First-principles data

With r2SCAN+rVV10 with HSE06 band edges, we obtain for Al on Ti's site in Ba4TiSb4 (space group P42/nmc) (in the growth that favours it most) (remark: further charges may be stable) a formation energy with Fermi level in mid gap of 0.04 eV.
With r2SCAN+rVV10 with HSE06 band edges, we obtain for Zr on Sc's site in BaSc2Te4 (space group Pnma) (site 4c at 0.08 0.25 0.9, in the growth that favours it most) a formation energy with Fermi level in mid gap of 0.01 eV.
Calculations on an aluminum-for-germanium substitution in BaSi2-type barium digermanide (Wyckoff position 4c at (0.42, 0.25, 0.59), growth conditions giving the defect its lowest formation energy) with r2SCAN with HSE06 band edges yield a formation energy with Fermi level in mid gap of 0.88 eV.
Calculations on Zn vacancy in chalcopyrite ZnSnN2 (space group I-42d) (in equilibrium with the phases into which the crystal would decompose) with r2SCAN with HSE06 band edges (remark: further charges may be stable) yield a formation energy with Fermi level in mid gap of 4.58 eV.